Q: What does r²SCAN+rVV10 give for Ge-doped t-Hf0.5Zr0.5O2 (P42/nmc, 6.25% Ge on cation sites) (epitaxially strained to the (001) plane of the polar phase at -1% biaxial strain, in its own lowest-energy orientation, single Hf15Zr15Ge2O64 SQS) (remark: not checked against measurements)?
A: The one third of the trace of the optical dielectric tensor is 4.85.

Q: What does DFT-r2SCAN give for zb-AlN:Ca,Hf with Ca on 4.17% and Hf on 4.17% of cation sites (zero external stress, random alloy modelled by one Al44Ca2Hf2N48 SQS) (remark: not checked against measurements)?
A: The unit-cell edge length a is 4.430 angstrom.

Task: estimate the HSE06 on r²SCAN+rVV10 geometries result for a free-standing (001) film of 6 cation layers cut from tetragonal (P42/nmc) HfO2 (indexed on a 3.6 × 3.6 × 5.2 Å cell, with 1 H2O taken up on each face per 25 Å² cell) (remark: not checked against measurements; the film left that phase as it relaxed, and what it became depends on the search; sensitive to the arrangement of H).
Answer: absolute difference in E_vac between the top and bottom surfaces 0.00 eV

Q: What does ωB97M-V/C-PCM//B3LYP-D4 give for the aqueous cleavage of the Si-Si bond of Si(SiH3)(OH)2-SiH3 (a cluster model of silicon) by H2F3⁻ (3 further explicit waters, etchant at 1 mol/L, an alternative to the lowest path found, associative path) (remark: this method missed its lab check)?
A: The activation free energy at 25 °C (largest rise from the reactants or any earlier minimum) is 65.6 kJ mol⁻¹.

Task: estimate the DFT-r2SCAN result for Sn segregant at the N-terminated Cu(111)/WC-type TaN(0001) coincidence interface (areal solute density 1/0.66 nm⁻², commensurate 4:3 surface cells, θ = 30°, ε(TaN) = -0.6%, -0.6%) (remark: this method missed its lab check; an idealized interface, with no sites tried inside the TaN; may not be fully relaxed; the fracture surfaces are metastable).
Answer: free-surface minus interface segregation energy per solute atom (Rice-Wang, negative = embrittling), with the solute on the TaN fracture surface -2.01 eV and ΔW_sep/A, solute on the TaN fracture surface -0.48 J m⁻²

Q: What does PBE0-D3(BJ)/SMD//B3LYP-D4 give for aqueous-phase scission of the indium–nitrogen bond in In(OH)F(H2O)-NHIn(OH)2(H2O) (a molecular model for InN) by the HF2⁻ ion (pathway with the entering group first bound to the metal, at 1 M etchant with 3 more explicit waters) (remark: this method missed its lab check; includes the metal's uptake of water; the metal may hold too few waters; forms with a further bridge, which can be much lower, were left out)?
A: The G(reactant complex) − G(separated reactants) at 25 °C is -36.2 kJ mol⁻¹, the relative Gibbs energy of TS1 (In-F formation, 25 °C, separated reactants taken as zero) is -8.5 kJ mol⁻¹, the ΔG(INT1) at 25 °C relative to separated reactants (scissile bond intact, incoming non-water ligand coordinated to the metal) is -48.5 kJ mol⁻¹, the ΔG(separated reactants → transition state 2) for forming the In–F bond at 25 °C is -22.8 kJ mol⁻¹, the ΔG(separated reactants → Int2) at 25 °C, with the bond still intact and a new ligand other than water on the metal is -54.8 kJ mol⁻¹ and the ΔG(TS3, In–N cleavage) vs. separated reactants at 25 °C is 15.2 kJ mol⁻¹.

Task: estimate the ωB97M-V//ωB97X-D3(BJ) result for the gas-phase dissociative electron attachment e⁻ + MoCl3(NMe2) → MoCl3⁻ + NMe2 (remark: not checked against measurements).
Answer: thermochemical onset at 0 K 0.25 eV

Task: estimate the ωB97M-V//ωB97X-D3(BJ) result for the gas-phase fragmentation reaction [Bi(SiH3)3]⁺ → [SiH3]⁺ + Bi(SiH3)2 (remark: not checked against measurements).
Answer: 0 K dissociation energy 2.49 eV

Q: What does HSE06 on r²SCAN geometries give for an H atom (of a hydroxyl; nearest O at 0.969 and 2.64 Å; its O has Zn at 2.03 Å (which has 4 O), Zn at 2.05 Å (4 O), In at 2.15 Å (5 O)) at an O vacancy holding two H (charge +2; as one H on metal and a hydroxyl; the missing O was bonded to 2 Ga and 1 Zn; nearest metals Ga at 1.8 Å, Zn at 2.0 Å, Ga at 2.7 Å, Zn at 3.1 Å and Zn at 3.6 Å) in amorphous InGaZnO4 of low density (5.24 g/cm³) (remark: such values missed their lab check, which had only other elements; a learned potential made the glass)?
A: The ²H quadrupole coupling constant C_Q is 0.294 MHz and the asymmetry parameter η of the electric field gradient tensor is 0.04.

Task: estimate the ωB97M-V/C-PCM//B3LYP-D4 result for the aqueous cleavage of the Ti-N bond of Ti(NH2)3-NHTi(NH2)3 (a cluster model of a nitrogen-rich nitride of Ti) by OH⁻ (3 further explicit waters, etchant at 1 mol/L, hydrolysis) (remark: this method missed its lab check; the change with temperature is unreliable; the metal has fewer neighbors than in many solids, so may react far more easily than its film; the metal may hold too few waters; ωB97M-V's barriers on metals are below measured ones; forms with a further bridge, which can be much lower, were left out).
Answer: log10(k_Eyring/s⁻¹) per bond at 80 °C with 1 mol/L etchant 7.8

Q: What does DD-PBE0 + transition-state theory with r²SCAN prefactors give for interstitial H in amorphous In-Zn-O with an In/Zn atomic ratio of 1/5 (simulation cell of 150 atoms, sample ID 5) (remark: a learned potential made the glass; the activation energy is too high, to judge by measurements)?
A: The log10 of the defect diffusion coefficient in cm²/s for charge state +1 at 100 °C is -17.2, the log10 of the defect diffusion coefficient in cm²/s for charge state +1 at 200 °C is -13.7, the log10 of the defect diffusion coefficient in cm²/s for charge state +1 at 300 °C is -11.4 and the log10 of the defect diffusion coefficient in cm²/s for charge state +1 at 400 °C is -9.8.

Task: estimate the RPBE result for the bcc Mo symmetric tilt GB (Σ = 33, boundary plane (225), rotation axis [1-10]) (remark: not checked against measurements).
Answer: separation energy 4.10 J m⁻²

Q: What does ωB97M-V without VV10//ωB97X-D3(BJ) give for gaseous Zn(MeCp)2 (name: bis(methylcyclopentadienyl)zinc) (remark: not checked against measurements)?
A: The static isotropic electronic polarizability α_iso is 23.3 Å³.

Task: estimate the r²SCAN+rVV10 result for the reaction Ru(chd)(CO)3 → Ru(chd)(CO)2* + CO* (Ru(chd)(CO)3 = tricarbonyl(1,3-cyclohexadiene)ruthenium) at a full inhibitor layer of trimethoxy(propyl)silane (bound by Si(nPr)(OMe)3 → SiC6H15O3* + ½ H2; 1.9 per nm²), less one molecule per cell, on pristine Ru(0001) (1.57 nm² periodic slab model) (remark: not checked against measurements).
Answer: ΔEr for forming the adsorbed products from the non-interacting reactants -4.49 eV

Task: estimate the r²SCAN+rVV10 result for Sc in place of Ga paired with O in place of N at the 180° domain wall on (10-10) in wurtzite GaN (the zigzag inversion boundary IDB*, charge +1, defect at (0.333, 0.667, 0) and (-0.333, 0.333, 0) of the non-polar parent's cell, one defect per 99 Å² of wall, wall moving held flat) (remark: not checked against measurements).
Answer: domain-wall motion barrier without the defect, for the same wall area 3.439 eV

Q: What does r²SCAN+rVV10 give for the reaction O-Si(OEt)3* → O-Si(OH)(OEt)2* + CH2=CH2 (alkene elimination; following O-H* + Si(OEt)4 → O-Si(OEt)3* + EtOH; the grafted Si is bonded to one O of the surface) on hydroxylated α-cristobalite SiO2(101) with 4.9 single silanols per nm² (1.63 nm² simulation cell)?
A: The shorter of the two new O-H bond distances in the product is 0.97 angstrom and the longer of the two new O-H bond distances in the product is 0.98 angstrom.

Q: What does B2GP-PLYP-D3(BJ)//ωB97X-D3(BJ) give for H⁻ formation from gaseous CF3CH2CF3 by electron-induced ion-pair dissociation, leaving a rearranged CF3CHCF3⁺ fragment (parent molecule: 1,1,1,3,3,3-hexafluoropropane) (remark: not checked against measurements)?
A: The thermochemical onset at 0 K is 13.27 eV.

Q: What does DFT-r2SCAN give for interstitial O in amorphous Ga-Zn-O with an Ga/Zn atomic ratio of 5/1 (defect charge -1, three O–Ga bonds of 1.96, 1.97 and 2.15 Å) (remark: a learned potential made the glass; a lower form of another sort isn't counted)?
A: The net charge on that O (Bader partitioning) is -0.94 e.

Task: estimate the DFT-r2SCAN result for an O atom (bonded to 4 Zn; 3.85 Å from the defect) at interstitial H (charge +1; as a hydroxyl; nearest metals Ga at 2.3 Å, Zn at 2.5 Å, In at 2.6 Å, In at 2.9 Å and Ga at 2.9 Å) in non-crystalline In–Ga–Zn oxide with [In]:[Ga]:[Zn] = 1:3:6 (remark: not checked against measurements; a learned potential made the glass; without the cell's charged background, about 0.2 eV higher per unit of positive charge; with the core hole its sign may differ).
Answer: initial-state O 1s core-level binding energy shift relative to the O average in the defect-free film -0.22 eV and O 1s binding energy shift without final-state effects, relative to the same atom in the absence of the defect -0.07 eV

Q: What does ωB97M-V/C-PCM//B3LYP-D4 give for the aqueous cleavage of the Si-C bond of Si(OH)3-CH3 (a cluster model of a low-k organosilicate) by HF2⁻ (3 further explicit waters, etchant at 1 mol/L, an alternative to the lowest path found, associative path) (remark: this method missed its lab check)?
A: The activation free energy at 25 °C (largest rise from the reactants or any earlier minimum) is 160.9 kJ mol⁻¹.

Q: What does r²SCAN+rVV10//rev-vdW-DF2 give for the reaction Al(Cp)* → Al* + (Cp)* on Al-terminated θ-CuAl2(001) (remark: the same calculation in rev-vdW-DF2 missed its lab check; no saddle was found on the path)?
A: The Ea along the proposed path (from the adsorbed reactant) is 0.68 eV and the energy of the highest point on the proposed path relative to the gas-phase reactant is -0.87 eV.

Q: What does DFT-HSE06 give for fluorine interstitial in an ruthenium(0001)/amorphous HfO2/ruthenium(0001) stack (N = 10.5×10¹³ cm⁻², inside the electrode at 2.7 Å from interface 1) (remark: one site in one model; run without spin; not checked against measurements)?
A: The E_f at the electrode's EF (F2 molecule reference) is 3.20 eV.

Q: What does a collision-limit estimate on PBE0-D3(BJ) give for the gas-phase reaction GaCl3(OMe2) → GaCl3 + Me2O (remark: not checked against measurements)?
A: The log₁₀ of the upper-bound high-pressure-limit rate coefficient in s⁻¹ at 200 °C is 7.2, the log₁₀ of the upper-bound high-pressure-limit rate coefficient in s⁻¹ at 300 °C is 9.1 and the log₁₀ of the upper-bound high-pressure-limit rate coefficient in s⁻¹ at 400 °C is 10.3.

Task: estimate the LAK on r²SCAN geometries result for an O atom (of a hydroxyl; neighbours In at 2.21 Å (which has 6 O), In at 2.32 Å (6 O), In at 2.34 Å (5 O); H at 0.993 Å; 0.99 Å from the defect) at interstitial H (charge +1; as a hydroxyl; nearest metals In at 2.5 Å, Ga at 2.7 Å, In at 2.7 Å, In at 2.9 Å and Ga at 2.9 Å) in non-crystalline In–Ga–Zn oxide with [In]:[Ga]:[Zn] = 2:1:2 (remark: such values missed their lab check; a learned potential made the glass).
Answer: ¹⁷O C_Q -5.32 MHz and asymmetry parameter η of the electric field gradient tensor 0.44

Q: What does ωB97M-V//ωB97X-D3(BJ) give for the gas-phase abstraction Co(acac)2 + H → Co(CH3C(O)CHC(CH2)O)(acac) + H2 (acac: acetylacetonate) (remark: this method missed its lab check on activation energies)?
A: The activation enthalpy at 298 K (from separated reactants, quintet path) is 29.2 kJ/mol.

Task: estimate the DFT-HSE06 result for L12 ScIr3 (remark: not checked against measurements).
Answer: ρ₀λ product (constant mean free path approximation) 7.24 ×10⁻¹⁶ Ω m²

Q: What does one-shot HSE06 on r²SCAN+rVV10 orbitals and geometries give for a free-standing (101) film of 10 cation layers cut from polar orthorhombic (Pca21) ZrO2 (polar axis c, bare, faces named by its polarization as cut) (remark: not checked against measurements)?
A: The energy of the parent bulk crystal relative to the bulk monoclinic (P21/c) phase is 62.4 meV per cation.

Q: What does rev-vdW-DF2 give for a 6-atom Cu cluster on bare β-Si3N4(0001) (lowest-energy structure found, unreacted with the surface) (remark: the same calculation in r2SCAN+rVV10 missed its lab check; the surface is metastable, as it has a lower form)?
A: The Eb = [n E_adatom/slab − E_cluster/slab − (n − 1) E_slab]/n is 0.28 eV, the energy per metal atom referenced to the bulk phase of the metal is 0.20 eV, the cohesive energy per atom of the adsorbed cluster, including its bonding to the surface, vs. free atoms (positive = bound) is 3.39 eV, the fragmentation energy, N → 4 + 2 atoms, both fragments adsorbed is 0.22 eV and the fragmentation energy, N → 3 + 3 atoms, both fragments adsorbed is 0.59 eV.

Task: estimate the HSE06 (relaxed in HSE06) result for interstitial H in amorphous Ga-Zn-O with an Ga/Zn atomic ratio of 1/2 (Fermi level at the conduction band edge, relative to ½H2) (remark: a learned potential made the glass; the activation energy is too high, to judge by measurements).
Answer: standard deviation over samples of the lowest formation energy plus long-range migration barrier, charge +1 0.13 eV

Q: What does DFT (LDA) give for Y-substituted m-phase Hf0.5Zr0.5O2 (P21/c) with an Y cation fraction of 6.25% and a compensating O-vacancy fraction of 1.56% (zero external stress, random alloy modelled by one Hf15Zr15Y2O63 SQS)?
A: The mean static dielectric constant at fixed strain is 18.0, the smallest principal component of the clamped static dielectric tensor is 15.2, the ε2^S (static, ε1^S ≤ ε2^S ≤ ε3^S, principal values) is 18.6 and the greatest principal value of the static relative permittivity tensor at zero strain change is 20.3.

Q: What does DFT-HSE06 give for N on O's site next to interstitial H in rutile SnO2 [P42/mnm] (charge +1, spin 1/2, about Cs symmetry, nucleus: Sn with 5 O at 2.02 to 2.24 Å and 1 N at 2.10 Å, 2.1 Å from the atom with the most spin, mean of 2 alike) (remark: a lower, rearranged state exists; the isotropic part lacks core polarization)?
A: The Fermi contact term of the ¹¹⁹Sn hyperfine interaction is 407 MHz and the ¹¹⁹Sn dipolar hyperfine coupling T (A∥ = a_iso + 2T) is 10.1 MHz.

Q: What does harmonic transition-state theory on rev-vdW-DF2 give for the surface reaction CH2CHCO_ads → CHCHCO_ads + H_ads on single-crystal Co(0001) (remark: this method missed its lab check on barriers)?
A: The decadic logarithm of the forward rate coefficient in s⁻¹ at 200 °C is 10.0, the decadic logarithm of the forward rate coefficient in s⁻¹ at 300 °C is 10.6, the decadic logarithm of the forward rate coefficient in s⁻¹ at 400 °C is 11.0 and the log10 of the reverse rate constant in s⁻¹ at 300 °C, per site at unit coverages is 8.5.